Simulation summary

Compound	Symmetry	System	expt.	Functional	Remark	Result
chromium diarsenide (CrAs2)	Pnn2, #34	-	-	PBEsol	-	largest local magnetic moment (spin contribution) 2.106 μ_B
MoAl4	Cm, #8	nickel-on-aluminum substitution (site 2 of 7), 1/24 substitution	-	HSE06	-	density of states N(E) averaged over approximately EF ± 0.4 eV 0.336 states/eV per atom
KNaCu2Te2	P-3m1, #164	-	-	HSE06	-	formation enthalpy -0.7 eV/atom
Y2RuCo	Fm-3m	(110) surface, 9.4 Å film	-	HSE06	-	magnetic moment 0.4 Bohr magnetons per atom
LaYCu2O4	P-3m1, #164	(11-20) face, 9.2 Å slab	-	PBEsol	-	conduction band minimum below the vacuum level 1.6 eV
SrLa5In4	P4/mmm, #123	(110) face, 8.3 Å slab	-	HSE06	-	work function 3.1 eV
VCr	-	thin film exposing the (010) face, ~10 Å thick ({110} of the parent cubic lattice), outermost Cr replaced by Mo	-	r²SCAN	-	density of states N(E) averaged over approximately EF ± 0.2 eV 0.766 states/eV per atom
Al3In2As2Sb3	Cm, #8	-	-	r²SCAN	-	average volume per atom 29 Å³/atom
VW2GeSi5	I4mm, #107	tantalum-on-vanadium substitution, 1/4 substitution	-	HSE06	-	density of states N(E) averaged over approximately EF ± 0.4 eV 0.186 states/eV per atom
Rb3PtO4	I4/mmm, #139	neutral vacant rubidium site (4-fold site), 32 atoms per supercell	-	r²SCAN	-	density of states N(E) averaged over approximately EF ± 0.4 eV 0.981 states/eV per atom
ZrTa2	P63/mmc, #194	-	-	EAM (force field)	-	Hill-averaged shear modulus GH 44.49 GPa; VRH Young's modulus 120.9 GPa; elastic modulus C11 210.0 GPa; elastic modulus C12 111.1 GPa; elastic modulus C13 107.9 GPa; elastic modulus C33 206.1 GPa
NiO	I4/mmm	-	NiO (phase not stated): ordered moment 1.9 μB (for Ni, antiferromagnetic ordered phase)	rev-vdW-DF2	-	density of states N(E) averaged over approximately EF ± 0.4 eV 0.781 states/eV per atom; spin polarization around the Fermi energy -17.20 %; largest local magnetic moment (spin contribution) 1.230 μ_B
SiGeO4	I-4, #82	-	-	PET-OMAD-S (machine-learned potential)	-	average volume per atom 15 Å³/atom
MnCo2Al	Fm-3m	(110) surface, 8.0 Å film	-	r²SCAN	doubtful	work function 4.7 eV
AgTlI2	I4/mcm, #140	neutral iodine interstitial, 32 atoms per supercell	-	r²SCAN	-	net spin magnetic moment per cell 1 μ_B; largest local magnetic moment (spin contribution) 0.315 μ_B
NbNi3	-	thin film exposing the (0001) face, ~13 Å thick, outermost Nb replaced by Ta	-	PBEsol	-	density of states N(E) averaged over approximately EF ± 0.2 eV 0.498 states/eV per atom
Ti3CoAl8	P2/m, #10	neutral vacant aluminum site (site 3 of 5), 24 atoms per supercell	-	r²SCAN	-	density of states N(E) averaged over approximately EF ± 0.4 eV 0.533 states/eV per atom
Al5AsSe4	Immm	-	-	r²SCAN	-	average volume per atom 20 Å³/atom
ScZr5Ru4	P4/mmm	(101) surface, 12.7 Å film	-	PBEsol	-	density of states N(E) averaged over approximately EF ± 0.2 eV 0.904 states/eV per atom
Ru2B3	P63/mmc, #194	-	-	LDA	-	density of states N(E) averaged over approximately EF ± 0.4 eV 0.203 states/eV per atom
SiC	C2	-	-	GFN1-xTB (tight binding)	-	density of states N(E) averaged over approximately EF ± 0.4 eV 0.213 states/eV per atom
Zr3Ir2PdAl3	-	thin film exposing the (10-10) face, ~12 Å thick, indexed on the ordered crystal's axes, outermost Zr replaced by Ta	-	PBEsol	-	density of states N(E) averaged over approximately EF ± 0.2 eV 0.669 states/eV per atom
GaSF	P3m1, #156	atomically thin sheet, N = 2 layers	-	HISS	doubtful	conduction band minimum below the vacuum level 2.9 eV
BaBF5	Pmn21	(100) surface, 9.9 Å film	-	PBEsol+D3	-	computed energy band gap 7.2 eV